Calculated properties

formula & space group & system & method & energy of formation [eV] \\
\hline
La2Ni3Ga2 & P21/m & neutral Ni-on-Ga antisite, 28-atom cell, from the pure elements & MACE-MPA-0 (machine-learned potential) & 0.91 \\